formula	case	functional	remark	result
ferroelectric orthorhombic hafnium oxide	Ti_Hf–Si_Hf	DFT (r2SCAN)	-	binding energy (positive if they attract) (Si_Hf(+1) + Ti_Hf(0) → Si_Hf–Ti_Hf(+1)) 0.34 eV; binding energy (positive if they attract) (Si_Hf(0) + Ti_Hf(0) → Si_Hf–Ti_Hf(0)) 0.43 eV; binding energy (positive if they attract) (Si_Hf(0) + Ti_Hf(-1) → Si_Hf–Ti_Hf(-1)) 0.30 eV; binding energy (positive if they attract) (Si_Hf(-1) + Ti_Hf(-1) → Si_Hf–Ti_Hf(-2)) 0.11 eV; binding energy (positive if they attract) (Si_Hf(-2) + Ti_Hf(-1) → Si_Hf–Ti_Hf(-3)) 0.10 eV
silicon (Si)	Li_i–Zn_Si	DFT (r2SCAN)	-	binding energy (positive if they attract) (Zn_Si(-1) + Li_i(+1) → Zn_Si–Li_i(0)) 0.80 eV; binding energy (positive if they attract) (Zn_Si(-2) + Li_i(+1) → Zn_Si–Li_i(-1)) 1.12 eV
theta-alumina	Hf_Al–Ga_Al	PBE0	-	binding energy (positive if they attract) (Ga_Al(0) + Hf_Al(+1) → Ga_Al–Hf_Al(+1)) -0.02 eV; binding energy (positive if they attract) (Ga_Al(0) + Hf_Al(-1) → Ga_Al–Hf_Al(-1)) 0.73 eV
hexagonal lanthanum oxide	Ge_La–F_O	PBE0	the host may rearrange around F_O–Ge_La(-2)	binding energy (positive if they attract) (F_O(+1) + Ge_La(-3) → F_O–Ge_La(-2)) 0.60 eV